Calculated properties

According to PET-OMat-S (machine-learned potential), a bromine dopant on a tellurium site (Br_Te) (site 2 of 3) in platinum palladium telluride (PtPd3Te8) in #12 (on 1 of 24 sublattice sites) has a substitution energy of 0.0 eV.

At the LDA level, an indium dopant on a silicon site (In_Si) (site 2 of 3) in barium silicide (BaSi6) in #63 (on 1 of 36 sublattice sites) (remark: doubtful: it includes the strain energy of another functional's geometry) shows a substitution energy of 0.4 eV.

At the r2SCAN+D3(BJ) level, a bismuth dopant on a hafnium site (Bi_Hf) in hafnium telluride (HfTe) in #129 (on 1 of 16 sublattice sites) shows a substitution energy of 2.1 eV.

At the r²SCAN level, a zinc dopant on an aluminum site (Zn_Al) (next to 5 Al, 8 Cu and 1 Zr) in intermetallic ZrCu7Al5 in #8 (on 1 of 10 sublattice sites) shows a substitution energy of 0.5 eV.

At the PET-MAD-S 1.6 (machine-learned potential) level, a substitutional gold atom (Au_Al) in hexagonal close-packed aluminum (on 1 of 36 sublattice sites) shows a substitution energy of -0.5 eV.

According to r²SCAN, a sulfur dopant on an arsenic site (S_As) in CuGa3As2Se2 in #115 (on 1 of 8 sublattice sites) has a substitution energy of 0.5 eV.

At the LDA level, As substituting for Te (site 1 of 3) in Cd2Hg2STe3 in Pmm2 (1 in 12) (remark: doubtful: it includes the strain energy of another functional's geometry) shows a substitution energy of 1.0 eV.

According to WC, a zinc dopant on a cadmium site (Zn_Cd) in cesium cadmium bromide (Cs3CdBr5) in #140 (on 1 of 4 sublattice sites) has a substitution energy of -0.4 eV.